## Pb$_{2}$HgO$_{2}$Cl$_{2}$ (C2/m), (001) surface
r²SCAN+rVV10 results
ionization potential (IP): 6.2 eV

## Pb$_{2}$CdO$_{2}$Cl$_{2}$ (C2/m), (001) surface
r²SCAN+rVV10 results
ionization potential (IP): 6.0 eV